With a collision-limit estimate on PBE0-D3(BJ), we obtain for the gas-phase reaction SiCl2(OH)2 → SiCl(OH)2 + Cl (remark: not checked against measurements) an upper-limit estimate of log10(k_∞ / s⁻¹) at T = 200 °C of -34.2, an upper-limit estimate of log10(k_∞ / s⁻¹) at T = 300 °C of -25.2 and an upper-limit estimate of log10(k_∞ / s⁻¹) at T = 400 °C of -18.9.